{"formula": "K₃AuO (110)", "sg": "Pm-3m", "xc": "DFT-r2SCAN", "surface energy σ [J m-2]": 0.3}
{"formula": "Cr8O21", "sg": "P1", "xc": "harmonic phonons (r2SCAN+U, with PBEsol+U's Born charges)", "r2SCAN+U frequency of the lowest zone-center optical mode (imaginary reported as negative) [cm^-1]": 32, "r2SCAN+U wavenumber of the highest optical mode at Γ excluding the non-analytical term [cm^-1]": 1090, "lowest phonon frequency at cell-doubling wave vectors (r2SCAN+U, negative if imaginary) [cm^-1]": 15, "frequency of the most unstable phonon mode from r²SCAN+U (negative, or 0 if all modes are stable) [cm^-1]": 0, "phonon ω_max (r2SCAN+U) [cm^-1]": 1095, "average vibrational frequency from r2SCAN with a Hubbard U correction [cm^-1]": 433}